* Σ55 (756)[11-2] symmetric tilt grain boundary in fcc Al: DFT-r2SCAN (remark: not checked against measurements) ideal work of separation referenced to relaxed pristine surfaces 1.46 J/m2, bulk cleavage energy on the grain boundary planes 2.01 J/m2
* Si2N2O on Si(001), Si dangling bond (backed by three Si, a centre of the Pb family) with added H near the interface, 0.9 Å into the Si from interface 1: DFT-HSE06 (remark: one site in one model; a lower structure may be missing; this method missed its lab check) binding energy (positive = bound) relative to interstitial H located 8.4 Å into the Si, with the Fermi level at the Si valence band maximum 1.65 eV, binding energy with respect to the hydrogen interstitial 8.4 Å deep in the silicon (positive when bound) for a Fermi level in the middle of the silicon band gap 2.34 eV, BE vs. interstitial H at depth 8.4 Å in Si (EF at Si CB edge, positive = bound) 2.30 eV
* aqueous cleavage of the Ga-O bond of Ga(OH)2(H2O)-OGa(OH)2(H2O) (a cluster model of Ga2O3) by oxalic acid, 3 further explicit waters, etchant at 1 mol/L, a path on which the metal first binds the new group: B3LYP-D4/C-PCM (remark: this method missed its lab check; the metal has fewer neighbors than in many solids, so may react far more easily than its film; the metal may hold too few waters; ωB97M-V's barriers on metals are below measured ones; forms with a further bridge, which can be much lower, were left out) increase in Gibbs energy at 25 °C across the pair of points setting the barrier in ωB97M-V 54.3 kJ/mol
* gas-phase dissociation GaMe(NiPr2) → GaMe + NiPr2: ωB97M-V//ωB97X-D3(BJ) (remark: not checked against measurements) BDE at 0 K 1.41 eV
* elementary step CH3C(CH)CHC(CH2)CH3* + O* → CH3C(C)CHC(CH2)CH3* + OH* on Ru(0001): harmonic transition-state theory on rev-vdW-DF2 (remark: this method missed its lab check on barriers) log10 of the forward rate constant in site⁻¹ s⁻¹ at 200 °C and unit coverages -0.5, log10 of the forward rate constant in site⁻¹ s⁻¹ at 300 °C and unit coverages 1.9, log10 of the forward rate constant in site⁻¹ s⁻¹ at 400 °C and unit coverages 3.7, 300 °C reverse rate constant per site at unit coverages, log10(k/s⁻¹) 4.2
* gas-phase silylation reaction In(CH3)3 + SiH4 → In(SiH3)(CH3)2 + CH4: transition-state theory with Eckart tunneling on PBE0-D3(BJ)//ωB97X-D3(BJ) (remark: not checked against measurements) log10(k∞/cm³ molecule⁻¹ s⁻¹) at 100 °C -30.5, log10(k∞/cm³ molecule⁻¹ s⁻¹) at 200 °C -27.0, log10(k∞/cm³ molecule⁻¹ s⁻¹) at 300 °C -24.6, log10(k∞/cm³ molecule⁻¹ s⁻¹) at 400 °C -22.8
* amorphous Ta2O5 with 4.7 OH per nm², reaction [C2H5O]* + MoO2Cl2 → Cl* + [C2H5O]MoO2Cl at a full inhibitor layer of ethanol (bound by EtOH + OH* → C2H5O* + H2O; 4.7 per nm²), less one molecule per cell,, 1.27 nm² cell: ωB97M-V//r²SCAN+rVV10 (remark: not checked against measurements; in the adsorbed product the ligand only bridges to the surface; one patch of a glass that a learned potential made; the slab has a lower form) ΔEr for forming the adsorbed products from the non-interacting reactants -0.87 eV
* m-HfO2, H(i)–N(i) center, net spin 1 μB at charge -1 and 0 μB at charge -2, in a metastable form at charge -2: DFT-HSE06 (remark: one charge is never the lowest (negative U); the same atoms are lower as another defect) (−/2−) level relative to the valence band maximum 2.85 eV, (−/2−) level's depth below the conduction band minimum 2.87 eV
* Ca-Pd-In compound CaPdIn2 (space group Cmcm, no. 63), r2SCAN structure, axes a < c < b: DFT-r2SCAN product of bulk resistivity and electron mean free path for current along a, with constant mean free path 15.9 ×10⁻¹⁶ Ω m², ρ₀λ product along b (constant mean free path approximation) 21.2 ×10⁻¹⁶ Ω m², (ρ₀λ)_c, constant mean free path 12.4 ×10⁻¹⁶ Ω m², resistivity times electron mean free path (same λ for all states, from the directional mean of the conductivity) 15.8 ×10⁻¹⁶ Ω m²
* Si3N4 (amorphous, 4.3 NH2 + 4.3 NH per nm²), surface N atom (bonded to 2 H, and to C of the adsorbate; donating an H bond to N; 0.5 Å below the adsorbate-free surface's top heavy atom) beside reacted Mo(CO)6 (turned into C6H2MoNO6 (with NH2 from the slab, on Si)), coverage 0.86 per nm²: r²SCAN ΔSCF on r²SCAN+rVV10 geometries (remark: its lab check passed, but had no case like this; one small patch, and a learned potential made the glass; the surface is metastable, as it has a lower form; other products may be lower) binding energy Eb of the nitrogen 1s level with respect to the vacuum level of the surface without adsorbates (calibrated to one measured line) 403.88 eV, N 1s CLS relative to the substrate component 2.86 eV, ΔBE_initial(N 1s) vs. substrate peak 2.49 eV, screening component of the substrate-referenced nitrogen 1s binding-energy shift 0.37 eV
* the reaction SiBrCl2* → SiCl2* + Br* on Si-terminated tetragonal MoSi2(112): RPBE//rev-vdW-DF2 forward barrier Ea,fwd, referenced to the adsorbed reactant 0.54 eV
* capture of a free electron by vapor-phase Nb(SH)2 with dissociation to Nb(SH)⁻ + SH: PBE0-D3(BJ)//ωB97X-D3(BJ) (remark: not checked against measurements; a ground state's spin is unsure) thermodynamic threshold energy at 0 K 2.91 eV
* P42/nmc-phase ZrO2 (tetragonal), clamped to the polar phase's (001) plane at -3% biaxial strain, in its own lowest orientation: r²SCAN+rVV10 mean qB(Zr) 2.69 e, mean qB(O) -1.35 e
* gaseous SiMe2, name: dimethylsilicon: ωB97X-D3(BJ) q_Hirshfeld(Si) 0.22 e, sum of Hirshfeld atomic charges within each CH3 ligand -0.11 e
* gas-phase reaction Ir(MeCp)(cod) + NH3 → Ir(NH2)(cod) + MeCpH, cod: 1,5-cyclooctadiene: transition-state theory on CCSD(T)//ωB97M-V (remark: not checked against measurements; the saddle lies below the separated products; a species has a lower, rearranged form; the barrier from the reactants' complex may be much higher) log10 k_eff (s⁻¹) per molecule at 100 Pa co-reactant pressure and 200 °C -15.9, log10 k_eff (s⁻¹) per molecule at 100 Pa co-reactant pressure and 300 °C -11.5, log10 k_eff (s⁻¹) per molecule at 100 Pa co-reactant pressure and 400 °C -9.3
* α-cristobalite SiO2(101) surface with 4.9 NH2 groups per nm², C atom (in C9H24HfN3; bonded to 3 H and N; one of 3 alike) of the adsorbed product of the step N-H* + Hf(NEtMe)4 → N-Hf(NEtMe)3* + HNEtMe, coverage 0.61 per nm²: HSE06 ΔSCF on r²SCAN+rVV10 geometries (remark: its lab check passed, but had no case like this; one of several forms of this termination; the surface is metastable, as it has a lower form; the product may have lower forms) binding energy Eb of the carbon 1s level with respect to the vacuum level of the surface without adsorbates (calibrated to one measured line) 289.76 eV
* indium gallium zinc oxide InGaZnO4 (space group P2/m, no. 10), Al(Ga)–Si(Ga) center, Ga and Zn ordered in rows, charge +1, atom: O with 1 Si at 1.63 Å and 2 Zn at 2.02 to 2.03 Å, 1.6 Å from the defect: PBEsol ΔSCF on r²SCAN geometries (remark: such values missed their lab check) O 1s XPS chemical shift vs. the equivalent site in the defect-free crystal 0.82 eV, ΔEB(O 1s) relative to the perfect-crystal O site average 0.92 eV
* Si, Co(Si) defect, in its lowest form at each charge: DD-r²SCAN relaxation volume (charge state -2, electron reservoir at the VBM) -2.5 Å³, V_rel (q = -2, EF = CBM) 3.0 Å³, rate of change of the formation energy with equibiaxial tensile strain in (001), charge -2, Fermi level at the top of the valence band 19 meV/%, dE_f/dε (uniaxial stress ∥ [110], tensile ε > 0, q = -2, EF = E_VBM) 9 meV/%
* M-phase (P21/c) Hf0.5Zr0.5O2 (-111) film with 5 layers of metal ions and vacuum on both sides, Hf and Zr in alternate planes, with 1 × (O replaced by 2 Cl) on each face per 44 Å² cell: r²SCAN+rVV10 (remark: not checked against measurements) in-plane surface stress τ in the direction of the 6.73 Å cell vector (positive in tension) 0.84 N/m, tension-positive surface stress at right angles to the cell's 6.73 Å side 1.63 N/m, absolute shear surface stress along the 6.73 Å lattice vector 0.02 N/m
* a-InGaO (In:Ga = 2:1), In atom (with a share of the trapped electrons; neighbours O at 2.10, 2.15, 2.25 and 2.27 Å; nearest metal Ga at 2.60 Å; 4.53 Å from the defect) at interstitial H (charge -1; as a hydroxyl; nearest metals Ga at 2.4 Å, In at 2.7 Å, In at 2.8 Å, In at 2.8 Å and In at 3.2 Å): LAK on r²SCAN geometries (remark: such values missed their lab check, which had only other elements; a learned potential made the glass; it may ionize in a larger cell; metals trap two of the electrons, and in HSE06 such forms are almost never as stable as charge +1) quadrupole coupling constant C_Q of ¹¹⁵In -323 MHz, ηQ 0.83
* a-InGaZnO (In:Ga:Zn = 1:3:6), Zn atom (bonded to 3 O; 3.34 Å from the defect) at an O vacancy holding one H (charge -1; as H on metal; the missing O was bonded to 1 Ga and 2 Zn; nearest metals Ga at 1.5 Å, Zn at 1.7 Å, Zn at 1.8 Å, Zn at 2.7 Å and Ga at 3.3 Å): HSE06 on r²SCAN geometries (remark: such values missed their lab check; a learned potential made the glass; metals trap two of the electrons, and in HSE06 such forms are almost never as stable as charge +1) ⁶⁷Zn NQCC (C_Q) 56.9 MHz
* the reactant complex of the gas-phase ligand exchange Pt(MeCp)(CH3)3 + AlCl3 → Pt(CH3)3Cl + Al(MeCp)Cl2, singlet: ωB97X-D3(BJ) Pt–C distance (bond broken in the reaction) 2.33 Å, Mayer bond order of the reaction's scissile Pt–C bond 1.11, Al–Cl distance (bond broken in the reaction) 2.11 Å, Mayer bond order of the reaction's scissile Al–Cl bond 1.16, d(Pt–Cl) for the bond formed by the reaction 5.25 Å, Mayer bond order of the Pt–Cl bond formed in the reaction 0.00
* gaseous ZnMe(hmds), name: (bis(trimethylsilyl)amido)(methyl)zinc: ωB97X-D3(BJ) q_Hirshfeld(Zn) 0.53 e, Hirshfeld charge of the methyl ligand -0.21 e, Hirshfeld charge on the bis(trimethylsilyl)amido ligand -0.31 e
* palladium silicide Pd2Si (space group P-62m, no. 189), r2SCAN structure: HSE06 + Boltzmann transport with a constant relaxation time (remark: the same calculation in r2SCAN missed its lab check on Hall coefficients for a constant mean free path; the mean Hall coefficient's sign depends on the scattering that is assumed) ordinary Hall coefficient for B ∥ a and ωcτ ≪ 1 at 295 K (RH < 0 for electrons) 1.98 ×10⁻¹⁰ m³/C, low-field ordinary Hall coefficient RH at 295 K for B ∥ c -7.88 ×10⁻¹⁰ m³/C, directional mean of the ordinary Hall coefficient for ωcτ ≪ 1 at 295 K (RH < 0 for electrons) -1.31 ×10⁻¹⁰ m³/C